Simulation summary

Compound & Space group & Method & Result \\
\hline
monoclinic Fe4Rh2Pd2Pt & C2/m & r²SCAN & shortest Fe–Rh distance 2.61 angstrom; shortest Fe–Pd distance 2.62 angstrom; shortest Fe–Pt distance 2.64 angstrom \\
orthorhombic Fe5Ni6Pd & Cmmm & r²SCAN & shortest Fe–Ni distance 2.47 angstrom; shortest Fe–Pd distance 2.55 angstrom \\
hexagonal Sr3WN3 & P63/m & r²SCAN & shortest W–N distance 1.85 angstrom; shortest Sr–N distance 2.71 angstrom \\
rhombohedral NpC & R-3m & r²SCAN & shortest Np–C distance 2.52 angstrom \\
Tb-AV-22 (K3TbSi3O8(OH)2) & - & r²SCAN & shortest H–O distance 1.00 angstrom; shortest Si–O distance 1.60 angstrom; shortest Tb–O distance 2.23 angstrom; shortest K–O distance 2.64 angstrom \\
rhombohedral CaRuIr2Ga4 & R-3m & r²SCAN & shortest Ir–Ga distance 2.51 angstrom; shortest Ru–Ga distance 2.54 angstrom; shortest Ca–Ga distance 3.06 angstrom \\
C22H16F6O2S2 & P-1 & r2SCAN+rVV10 & shortest C–H distance 1.08 angstrom; shortest C–F distance 1.34 angstrom; shortest C–O distance 1.36 angstrom; nearest-neighbour C–C distance 1.38 angstrom; shortest C–S distance 1.78 angstrom \\
tetragonal Cd2SiS4 & I-42m & r2SCAN+rVV10 & shortest Si–S distance 2.13 angstrom; shortest Cd–S distance 2.53 angstrom \\
La2LuRhO6 & P21/c & r²SCAN & shortest Rh–O distance 2.06 angstrom; shortest Lu–O distance 2.17 angstrom; shortest La–O distance 2.40 angstrom \\
monoclinic HfAgAu6 & C2/m & r²SCAN & nearest-neighbour Au–Au distance 2.87 angstrom; shortest Hf–Au distance 2.90 angstrom; shortest Ag–Au distance 2.92 angstrom \\
hexagonal Nb4SnB2S & P-6m2 & r²SCAN & shortest Nb–B distance 2.25 angstrom; shortest Nb–S distance 2.58 angstrom; shortest Nb–Sn distance 2.98 angstrom \\
DyHg3 & P63/mmc & r²SCAN & nearest-neighbour Hg–Hg distance 3.11 angstrom; shortest Dy–Hg distance 3.12 angstrom \\
orthorhombic K2NaLiSe2 & Ibam & r2SCAN+rVV10 & shortest Li–Se distance 2.69 angstrom; shortest Na–Se distance 2.85 angstrom; shortest K–Se distance 3.30 angstrom \\
Cs2HgPuBr6 & Pmmn & r2SCAN+U & shortest Pu–Br distance 2.76 angstrom; shortest Hg–Br distance 3.52 angstrom; shortest Cs–Br distance 3.66 angstrom \\
orthorhombic Pa3Ni4Si4 & Immm & r²SCAN & shortest Ni–Si distance 2.25 angstrom; shortest Pa–Ni distance 2.99 angstrom; shortest Pa–Si distance 2.99 angstrom \\
orthorhombic CsTlBr4 & P212121 & r2SCAN+rVV10 & shortest Tl–Br distance 2.57 angstrom; shortest Cs–Br distance 3.68 angstrom \\
tetragonal Ti2MnIr2CuAl2 & P-4m2 & r²SCAN & shortest Ti–Ir distance 2.57 angstrom; shortest Ti–Mn distance 2.57 angstrom; shortest Ir–Al distance 2.59 angstrom; shortest Mn–Al distance 2.59 angstrom; shortest Cu–Al distance 2.61 angstrom \\
monoclinic ZnFe4F12 & C2/m & r2SCAN+U & shortest Fe–F distance 1.91 angstrom; shortest Zn–F distance 2.03 angstrom \\
monoclinic Sr4MgRh & C2/c & r²SCAN & shortest Sr–Rh distance 3.02 angstrom; shortest Sr–Mg distance 3.62 angstrom \\
trigonal Ni25Si9 & P-3 & r²SCAN & shortest Ni–Si distance 2.24 angstrom; nearest-neighbour Ni–Ni distance 2.41 angstrom \\
tetragonal BaNiIrAs2 & I-4m2 & r²SCAN & shortest Ir–As distance 2.42 angstrom; shortest Ni–As distance 2.42 angstrom; shortest Ba–As distance 3.41 angstrom \\
monoclinic RbGd(SeO4)2 & C2/m & r²SCAN & shortest Se–O distance 1.61 angstrom; shortest Gd–O distance 2.26 angstrom; shortest Rb–O distance 3.02 angstrom \\
monoclinic C5H4BrCl2CuN & C2/c & r2SCAN+rVV10 & shortest H–C distance 1.08 angstrom; shortest N–C distance 1.33 angstrom; shortest C–Br distance 1.89 angstrom; shortest N–Cu distance 2.00 angstrom; shortest Cu–Cl distance 2.27 angstrom \\
orthorhombic SrLu2O4 & Pnma & r²SCAN & shortest Lu–O distance 2.18 angstrom; shortest Sr–O distance 2.57 angstrom \\
Ce5N4F & C2/m & r²SCAN & shortest Ce–N distance 2.43 angstrom; shortest Ce–F distance 2.63 angstrom \\
Ta5Nb & Cmmm & r²SCAN & shortest Ta–Nb distance 2.85 angstrom; nearest-neighbour Ta–Ta distance 2.85 angstrom \\
Cs2SnGeBr6 & Fm-3m & r2SCAN+rVV10 & shortest Ge–Br distance 2.75 angstrom; shortest Sn–Br distance 2.88 angstrom; shortest Cs–Br distance 3.98 angstrom \\
orthorhombic BaSrCuGe2Si & Fmmm & r²SCAN & shortest Cu–Si distance 2.29 angstrom; shortest Cu–Ge distance 2.42 angstrom; shortest Sr–Ge distance 3.38 angstrom; shortest Ba–Si distance 3.45 angstrom \\
tetragonal Pt8Si & I4/mmm & r²SCAN & nearest-neighbour Pt–Pt distance 2.68 angstrom; shortest Pt–Si distance 2.72 angstrom \\
Rb2MnVS4 & Fddd & r2SCAN+rVV10 & shortest V–S distance 2.21 angstrom; shortest Mn–S distance 2.34 angstrom; shortest Rb–S distance 3.38 angstrom \\
rhombohedral LaRh2IrGa4 & R-3m & r²SCAN & shortest Ir–Ga distance 2.56 angstrom; shortest Rh–Ga distance 2.57 angstrom; shortest La–Ga distance 3.12 angstrom \\
monoclinic Rb2Sc2TiS6 & C2/m & r2SCAN+rVV10 & shortest Ti–S distance 2.46 angstrom; shortest Sc–S distance 2.57 angstrom; shortest Rb–S distance 3.24 angstrom \\